Crystal	Space group	Case	Method	Remark	Result	measured
Ag2GeTe2O	Cmc2_1	-	r²SCAN	doubtful: the gap is so narrow that the bands may be inverted	directionally averaged hole effective mass (harmonic mean) 0.562 m_e	-
InAl3P2Sb2	Amm2	-	r²SCAN	-	directionally averaged hole effective mass (harmonic mean) 0.207 m_e; largest normal-mode wavenumber at the simulation cell's Brillouin-zone center 373.1 cm-1	-
Ga4AlAs4N	P1	-	LDA	-	directionally averaged hole effective mass (harmonic mean) 0.125 m_e; ΔE_mix vs. I-4 Ga4AlN5 and I-4 Ga4AlAs5 81.74 meV/atom	-
Rb4HClBr2	P2/m	-	optB88-vdW	doubtful	directionally averaged hole effective mass (harmonic mean) 4.243 m_e	-
SrPbZn2O2S2	P3m1	-	mBEEF	doubtful	directionally averaged hole effective mass (harmonic mean) 1.536 m_e	-
Zn7S6Te	Imm2	-	r²SCAN	-	directionally averaged hole effective mass (harmonic mean) 0.401 m_e; largest normal-mode wavenumber at the simulation cell's Brillouin-zone center 334.4 cm-1	-
Mg2SeTe	R-3m	-	SOGGA11	-	directionally averaged hole effective mass (harmonic mean) 0.323 m_e; G_H 37.22 GPa; Young's modulus (Voigt–Reuss–Hill average) 92.64 GPa; C11 107.9 GPa; C12 34.21 GPa	-
MgSiO3	R32	-	LDA	-	directionally averaged hole effective mass (harmonic mean) 2.700 m_e; G_H 137.0 GPa; Young's modulus (Voigt–Reuss–Hill average) 342.6 GPa; C11 400.6 GPa; C12 157.7 GPa	MgSiO3 (perovskite, Pnma): shear modulus = 184 GPa (isotropic aggregate value); MgSiO3 (phase not stated): Young's modulus = 90 GPa (ceramic)
Cd2Zn4S5Se	R3m	-	TASK	-	directionally averaged hole effective mass (harmonic mean) 0.528 m_e	-
LaBiO2S	P2_1/m	-	PBEsol	doubtful	directionally averaged hole effective mass (harmonic mean) 1.310 m_e	-
CeSnO4	P4/mmm	1 + 1 superlattice	LAK	doubtful	directionally averaged hole effective mass (harmonic mean) 1.446 m_e	-
RbLiMgS2	I-4m2	-	TM	-	directionally averaged hole effective mass (harmonic mean) 1.306 m_e	-
hafnium tin platinum sulfide Hf2SnPtS8	P3m1	-	rVV10	-	directionally averaged hole effective mass (harmonic mean) 1.581 m_e; G_H 25.64 GPa; Young's modulus (Voigt–Reuss–Hill average) 63.92 GPa; C11 143.0 GPa; C12 34.28 GPa	-
CdIn2SiO6	R-3	-	PBEsol+D3	-	directionally averaged hole effective mass (harmonic mean) 1.681 m_e	-
Ca5S4Se	C2/m	-	mTASK	-	directionally averaged hole effective mass (harmonic mean) 0.647 m_e	-
Na2BaSiSe4	I-42m	-	SCAN	-	directionally averaged hole effective mass (harmonic mean) 1.028 m_e	-
magnesium zirconium oxide Mg2ZrO4	Pbam	-	r²SCAN-L	-	directionally averaged hole effective mass (harmonic mean) 0.972 m_e	-
strontium lead fluoride SrPbF6	Fm-3m	-	HLE17	doubtful	directionally averaged hole effective mass (harmonic mean) 8.036 m_e	-
CuAgCdSiS2Te2	C2	-	HISS+SOC	-	directionally averaged hole effective mass (harmonic mean) 0.449 m_e; largest normal-mode wavenumber at the simulation cell's Brillouin-zone center 485.2 cm-1; ΔE_mix vs. Fmm2 Cu2CdSiS2Te2 and Fmm2 Ag2CdSiS2Te2 1.287 meV/atom	-
magnesium silver gallium telluride MgAgGaTe3	Cm	-	HSE03	doubtful	directionally averaged hole effective mass (harmonic mean) 0.599 m_e	-
CsKMnF2Cl4	I-4m2	-	WC	doubtful	directionally averaged hole effective mass (harmonic mean) 1.406 m_e	-
Cs2RbIr3S6	Cm	-	TM	-	directionally averaged hole effective mass (harmonic mean) 0.975 m_e; ΔE_mix vs. R3m CsIrS2 and R3m RbIrS2 3.520 meV/atom	-
half-Heusler NbIrGe	F-43m	-	AM05+SOC	doubtful	directionally averaged hole effective mass (harmonic mean) 1.652 m_e	-
Mg2Zn2Se3Te	C2	-	r²SCAN	-	directionally averaged hole effective mass (harmonic mean) 0.403 m_e; G_H 21.19 GPa; Young's modulus (Voigt–Reuss–Hill average) 56.05 GPa; Poisson's ratio (Voigt–Reuss–Hill average) 0.323; v_L (polycrystal) 4.320 km/s	-